formula	space group	theory	result
AuRbCsAs	P2₁/m	r2SCAN+rVV10	electron occupation of the 5p subshell per cesium atom 6.0; VBM-referenced center of mass of the occupied Cs 5p partial DOS -9.89 eV; electron occupation of the 4p subshell per rubidium atom 6.0; VBM-referenced center of mass of the occupied Rb 4p partial DOS -12.39 eV; electron occupation of the 5d subshell per gold atom 9.7; VBM-referenced center of mass of the occupied Au 5d partial DOS -3.89 eV
C₁₈H₁₆FNO	P2₁	r2SCAN+rVV10	electron occupation of the 2p subshell per nitrogen atom 3.2; VBM-referenced center of mass of the occupied N 2p partial DOS -4.29 eV; electron occupation of the 2p subshell per fluorine atom 5.2; VBM-referenced center of mass of the occupied F 2p partial DOS -5.96 eV